Simulation summary

electron-impact polar dissociation of SrCl gas to Cl⁻ + Sr⁺ / ωB97M-V//ωB97X-D3(BJ) (remark: not checked against measurements) / thermochemical threshold energy at 0 K: 6.33 eV
hydroxylated (101) surface of α-cristobalite SiO₂, 4.9 OH nm⁻², all single silanols, reaction O-AlMe(OiPr)* + O3 → O-Al(OiPr)(OOOMe)* (oxidant's insertion; following O-H* + AlMe2(OiPr) → O-AlMe(OiPr)* + CH4; the grafted Al is bonded to one O and one OH of the surface), 1.63 nm² cell / HSE06-D3(BJ)//r²SCAN+rVV10 (remark: not checked against measurements; a barrierless path may exist; a lower path may exist; one determinant describes ozone poorly) / activation barrier (from the adsorbed state): 0.14 eV / transition-state energy (relative to the separated reactants): 0.01 eV / reverse barrier: 3.38 eV / overall barrier (largest rise from any state to a later one): 0.14 eV
bare Mo(110), surface Mo atom (bonded to H and 10 Mo, and to C of the adsorbate; 0.1 Å above the adsorbate-free surface's top heavy atom; one of 2 alike) beside the adsorbed product of the step Me* → CH2* + H* (earlier: Me is adsorbed alone), coverage 0.89 per nm² / r²SCAN ΔSCF on r²SCAN+rVV10 geometries (remark: the product may have lower forms) / core-level Mo 3d5/2 binding energy (from the Fermi level, calibrated to one measured line): 227.84 eV / core-level Mo 3d5/2 binding-energy shift (relative to the substrate's own line): -0.05 eV / initial-state part of the Mo 3d5/2 shift (relative to the substrate's own line): 0.09 eV / final-state (screening) part of the Mo 3d5/2 shift (relative to the substrate's own line): -0.14 eV
NO-covered Si-terminated Mo₃Si(110), 1.35 nm² cell / optB88-vdW//rev-vdW-DF2 (remark: not checked against measurements; the surface itself rearranges) / mean adsorption energy per adsorbate (negative if bound) (11.8 per nm²): -1.95 eV / mean adsorption energy per adsorbate (negative if bound) (13.3 per nm²): -1.75 eV / mean adsorption energy per adsorbate (negative if bound) (14.0 per nm²): -1.69 eV
1.0×10²¹ cm⁻³ As-doped SiC (polytype 4H, P63mc, Si-site dopant fraction 2.08%), periodic array of neutral dopants, site beside 4 C (quasi-cubic), at the undoped r2SCAN lattice, site symmetry 3m, no spin-orbit coupling / TASK on r²SCAN geometries (remark: not checked against measurements; another form is close in energy, and other methods may prefer it) / shift on doping of the lowest level into which the conduction band edge splits: -0.131 eV / spectral weight of the lowest level into which the conduction band edge splits: 27 % / shift on doping of the second-lowest level into which the conduction band edge splits: -0.064 eV / spectral weight of the second-lowest level into which the conduction band edge splits: 65 %
CH₄ on clean Al(111), coverage 0.91 per nm², intact / r²SCAN+rVV10 / shortest nonbonded distance from adsorbate C to surface Al: 3.77 Å / largest change in C-H bond length on adsorption: 0.002 Å
gaseous RhCl2(NH2), name: amidodichlororhodium / r²SCAN-D4//ωB97X-D3(BJ) (remark: not checked against measurements; a ground state's spin is unsure) / vertical ionization energy: 8.74 eV / adiabatic ionization energy: 8.69 eV / vertical electron affinity: 1.87 eV / adiabatic electron affinity: 2.82 eV
e + HfCl₃(NH₂) → Cl + HfCl₂(NH₂)+ + 2e (dissociative ionization, gas phase) / ωB97M-V//ωB97X-D3(BJ) (remark: not checked against measurements) / thermochemical threshold energy at 0 K: 12.37 eV
gaseous SiHF2Br, name: bromodifluorosilane / ωB97X-D3(BJ) / Hirshfeld charge on the Si atom: 0.49 e / Hirshfeld charge on the H atom: -0.05 e / Hirshfeld charge on each F atom: -0.18 e / Hirshfeld charge on the Br atom: -0.07 e
nitrogen-on-oxygen substitutional defect in InGaZnO₄ (amorphous), at an O site originally bonded to Ga at 1.89 Å, Zn at 1.95 Å, In at 2.12 Å / r²SCAN (remark: a learned potential made the glass; not checked against measurements, and a related check on crystals missed; a single hole may be bound too weakly; one site in one model; includes a lasting rearrangement of the glass) / transition level below conduction band (+1/0): 0.86 eV / transition level above valence band (+1/0): 0.43 eV
the gas-phase dissociative electron attachment e⁻ + PHCl2 → PHCl⁻ + Cl / ωB97M-V//ωB97X-D3(BJ) (remark: not checked against measurements) / thermochemical threshold energy at 0 K: 1.92 eV
clean ruthenium (0001) surface, inhibitor layer of chlorotrimethylsilane (bound by SiMe3Cl → SiC3H8Cl* + ½ H2), 1.57 nm² cell, 0.6 molecules per nm² / r²SCAN+rVV10 / fraction of the surface covered by the molecules' van der Waals spheres: 0.21 / diameter of the widest opening: 9.1 Å / mean height of the molecules' top atoms above the surface: 5.3 Å
reaction CH* → C* + H* on Si-terminated ZrSi2(021) (axes c < a < b) / r²SCAN+rVV10//rev-vdW-DF2 (remark: the same calculation in rev-vdW-DF2 missed its lab check) / activation barrier from the adsorbed reactant: 1.73 eV
β-Si3N4 [P63/m], interstitial Fe, net spin 2 μB at charge 0 and 3 μB at charge -1, in a metastable form at charge -1 / HSE (remark: from an extrapolated curve; such values missed their lab check) / relaxation energy (charge -1, from the geometry of charge 0): 1.50 eV / Huang Rhys factor (charge -1, from the geometry of charge 0): 29
palladium–platinum neutral-atom pair in isolation, lowest electronic state found, relative to the separate atoms / scalar-relativistic MP2 (remark: not checked against measurements; lacks spin-orbit coupling, which matters here) / interaction energy (1.1 Å apart): 166.1 eV / interaction energy (1.2 Å apart): 105.4 eV / interaction energy (1.3 Å apart): 66.55 eV / interaction energy (1.4 Å apart): 41.52 eV / interaction energy (1.5 Å apart): 25.31 eV / interaction energy (1.6 Å apart): 14.65 eV
elementary step Ti(NH)Cl* → TiNCl* + H* at the N/Ti-terminated (100) surface of TiN / harmonic transition-state theory on optB88-vdW//rev-vdW-DF2 (remark: the same calculation in rev-vdW-DF2 missed its lab check on barriers; the barrier may be too low, as DFT didn't follow the whole path) / log10 of the forward rate constant in s⁻¹ (200 °C): 3.1 / log10 of the forward rate constant in s⁻¹ (300 °C): 4.8 / log10 of the forward rate constant in s⁻¹ (400 °C): 5.9 / log10 of the backward rate constant in s⁻¹ (300 °C, per site at unit coverages): 11.8
a-In-Zn-O (In:Zn = 2:1) containing an H_i defect / HISS (remark: a learned potential made the glass; the activation energy is too high, to judge by measurements) / standard deviation over samples of the long-range migration barrier from the deepest site (charge +1): 0.22 eV
amorphous In-Ga-Zn-O (In:Ga:Zn = 2:1:3), O atom (bonded to 2 In and 2 Zn at 2.13 to 2.25 Å), defect-free, quenched sample 2 / HSE06 on r²SCAN geometries (remark: such values missed their lab check; a learned potential made the glass) / quadrupole coupling C_Q of ¹⁷O: 3.25 MHz
GaAs [F-43m], in uniaxial strain normal to (110), lateral lattice held / r²SCAN / lowest phonon frequency (over a small supercell's wavevectors without the translations, negative if imaginary, at 21% tensile strain): 1.04 THz
rutile-type TiO₂ with 1 In and 1 V substituted on the Ti sublattice per 8-formula-unit cell, lowest arrangement found, stress-free, space group P1, the ideal rutile cell's axes a ≤ b / LDA (remark: not checked against measurements) / lattice constant a: 4.595 Å / lattice constant b: 4.601 Å / lattice constant c: 2.950 Å / volume per formula unit: 31.19 Å³ / largest deviation of a cell angle from 90°: 0.3 degrees
amorphous Al2O3 with 7.2 OH per nm², reaction O-H* + MoCl5 → O-MoCl4* + HCl at a full inhibitor layer of benzenethiol (bound by PhSH + OH* → C6H5S* + H2O; 2.7 per nm²), 1.11 nm² cell / HSE06-D3(BJ)//r²SCAN+rVV10 (remark: not checked against measurements; one patch of a glass that a learned potential made; the separated products may be too high; the slab has a lower form) / reaction energy (from the separated reactants to the separated products): -1.42 eV
the aqueous oxidation of the Si-Ge bond of SiH2(GeH3)-GeH3 (a cluster model of SiGe) by H2O2 with HF, 3 further explicit waters, etchant at 1 mol/L, its parts already together, one-step oxidation / B3LYP-D4/C-PCM (remark: this method missed its lab check; ωB97M-V's barriers for Ge and SiGe are far above those from measured etch rates) / Gibbs energy rise at 25 °C (between the two points that set ωB97M-V's barrier): 119.4 kJ/mol
titanium–lutetium neutral-atom pair in isolation, lowest electronic state found, classical scattering by the repulsive part of the potential, by centre-of-mass energy / scalar-relativistic LDA (remark: not checked against measurements) / momentum-transfer cross section (at 100 eV): 3.94 Å² / momentum-transfer cross section (at 300 eV): 2.53 Å² / momentum-transfer cross section (at 1000 eV): 1.43 Å² / momentum-transfer cross section (at 3000 eV): 0.767 Å²
amorphous In-Ga-Zn oxide (In:Ga:Zn = 10:1:1), O atom (of a hydroxyl; neighbours Zn at 2.08 Å (which has 4 O), In at 2.18 Å (5 O), In at 2.35 Å (6 O); H at 0.985 Å; 0.99 Å from the defect) at interstitial H (charge +1; as a hydroxyl; nearest metals In at 2.5 Å, In at 2.7 Å, Zn at 2.7 Å, In at 2.9 Å and In at 3.1 Å) / r²SCAN with a full core hole (remark: such values missed their lab check; a learned potential made the glass) / shift of the onset of the O K-edge absorption (relative to the same atom without the defect): 2.32 eV / shift of the centroid of the O K-edge absorption (relative to the same atom without the defect): 0.57 eV
MoO₂Cl₂(ads) on Si-terminated t-MoSi₂(112) with preadsorbed Si (16.9 nm⁻²), 1.24 nm² cell / rev-vdW-DF2 (remark: the surface itself rearranges; the layer rearranges into a lower form than its reference; the layer has a lower arrangement that the search missed) / shortest bond from adsorbate Mo to surface Si: 2.62 Å / shortest bond from adsorbate O to surface Si: 1.63 Å / Mo-Cl bond length within the adsorbate: 2.37 Å / longest Mo-O bond length within the adsorbate: 1.94 Å
AlMe2Cl adsorbed on hydroxylated bixbyite In2O3(111), with 3.4 bridging OH per nm², coverage 0.56 per nm², reacted: split into AlCH3Cl (on O) and CH3 (on O), 1 Al-C bond opened / RPBE-D3//r²SCAN+rVV10 (remark: not checked against measurements; electrons probably enter the slab's conduction band, so it's sensitive to the cell and method; counts from the monomer, though the vapour can be largely dimers; other products may be lower) / reactive adsorption energy from the gas (negative if exothermic): -2.70 eV
clean tungsten (110) surface, bis(cyclopentadienyl)dimethylhafnium adsorbed on a full inhibitor layer of acetic acid (bound by AcOH → C2H3O2* + ½ H2; 7.4 per nm²), 1.48 nm² cell / optB88-vdW//r²SCAN+rVV10 (remark: not checked against measurements) / molecular adsorption energy (negative if bound): -0.63 eV
hydroxylated (-111) surface of monoclinic HfO₂ with 2.3 terminal and 2.3 bridging OH groups per nm², surface Hf atom (bonded to 6 O, and to F of the adsorbate; 1.6 Å below the adsorbate-free surface's top heavy atom; one of 2 alike) beside intact adsorbed BF3, coverage 0.76 per nm² / r²SCAN+rVV10 / shortest bond length Hf-O: 2.00 Å / longest bond length Hf-O: 2.45 Å / bond length Hf-F (to the adsorbate): 2.28 Å
4-layer stack of H-MoTe2 in AbA BcB CbC BcB stacking, sites lettered from the bottom, anions in capitals / optB86b-vdW (remark: not checked against measurements) / spacing between the facing atomic planes of layers 1 and 2 (from the bottom): 3.448 Å / spacing between the facing atomic planes of layers 2 and 3 (from the bottom): 3.411 Å / spacing between the facing atomic planes of layers 3 and 4 (from the bottom): 3.408 Å
HfO₂ in the tetragonal P42/nmc phase with 12.5% indium and 12.5% tantalum substitution on the cation sublattice, stress-free, one quasi-random Hf24In4Ta4O64 cell / r²SCAN+rVV10 (remark: the tetragonal cell is distorted, and is tetragonal only on average) / density: 10.072 g/cm³ / effective polar phonon frequency: 176 cm-1
the aqueous oxidation of the Si-Si bond of Si(OH)2-Si on an edge of a ten-atom cage cut from silicon and capped with H, as on a (100) face (a cluster model of silicon) by H2O2, 3 further explicit waters, etchant at 1 mol/L, multistep oxidation / ωB97M-V/C-PCM//B3LYP-D4 (remark: this method missed its lab check) / Gibbs energy barrier at 25 °C (largest rise from the reactants or any minimum reached first): 85.3 kJ/mol / log10 of the Eyring rate per bond in s⁻¹ (25 °C, 1 mol/L of etchant): -2.1
monoclinic (P21/c) Hf0.5Zr0.5O2 with Y on 6.25% of the cation sites and compensating vacancies on 1.56% of the O sites, clamped to the polar phase's (001) plane at +3% biaxial strain, in its own lowest orientation, one quasi-random Hf15Zr15Y2O63 cell / r²SCAN+rVV10 / effective coordination number of Y: 6.7 / mean bond length of Y: 2.275 Å / effective coordination number of Hf: 6.5 / mean bond length of Hf: 2.128 Å / effective coordination number of Zr: 6.5 / mean bond length of Zr: 2.142 Å